When AcPd2In (Pnma) is calculated with r²SCAN, the magnetic moment per atom is 0.00 Bohr magnetons per atom. We ran r²SCAN on N6 Nb3 Y1 (C2, no. 5) and found that its theoretical direct band gap is 1.28 eV. When the Ni Σ5(310) grain boundary co-doped with B and Ta is calculated with our DFT code (PBE), the ideal work of adhesion is 4.55 J/m^2, the GB segregation energy is -1.13 eV per solute and the grain-boundary embrittlement energy E_emb is -0.616 eV per solute. We ran HSE06 on Li1 Te2 Y1 (I4_1/amd, no. 141) and found that its theoretical direct band gap is 1.56 eV. We ran r²SCAN on ZrPt5Al2 (P4/mmm) and found that its density is 15.19 g/cm3, its signed distance to the hull of all other phases (positive above) is 56 meV atom⁻¹, its E_coh per atom is 6.22 eV atom⁻¹ and its D(E_F) is 0.38 per eV per atom. We ran VASP (PBEsol with hybrid band edges) on ZnSe with 10% ZnS, doped with 10^16 cm⁻³ N, grown at 1000 °C with anion share 0 and found that its log₁₀ of the free-hole density n_h in cm⁻³ is 15.31, its log10 of the compensating charge concentration in cm⁻³ is 15.9 and its supersaturation Δμ is -0.964 eV. When palmierite-type barium phosphate is calculated with r²SCAN, the position of the hole polaron level relative to the valence band edge is 2.20 eV and the self-trapping energy of the hole polaron is 0.87 eV. We ran golden rule on k·p from HSE with spin-orbit coupling, exact exchange interpolated by composition on Ga2In2As3P as modeled and found that its radiative B coefficient is 1.01 10⁻¹⁰ cm³/s. When Au1 Ga1 Pd1 Zn1 (P4/nmm, no. 129) is calculated with r²SCAN, the formation energy from the elements is -0.36 eV atom⁻¹. We ran r2SCAN+rVV10 on Au2 Lu1 (001) (I4/mmm, no. 139) and found that its specific surface energy is 1.76 J/m^2. When Ba2 Ge3 Li2 (010) (Cmcm, no. 63) is calculated with PBE, the specific surface energy is 0.49 J/m^2. We ran r²SCAN on Si: silicon with 1 C, 1 O and 1 H added, in charge state −1, structure aa8f55 and found that its net change in energy since the start is -0.47 eV. When thallium tetrafluoroaluminate (C2/c, no. 15) is calculated with r2SCAN+rVV10, the magnetic moment per atom is 0.00 Bohr magnetons per atom. We ran HSE06 on Cs1 F2 K2 Na1 O6 V2 (P-3m1, no. 164) and found that its theoretical direct band gap is 5.44 eV. When La1 Pd1 (Cmcm, no. 63) is calculated with r²SCAN, the magnetic moment per atom is 0.00 Bohr magnetons per atom. When Br3 Cd1 Tl1 (Pnma, no. 62) is calculated with HSE06, the theoretical band-gap energy is 3.58 eV.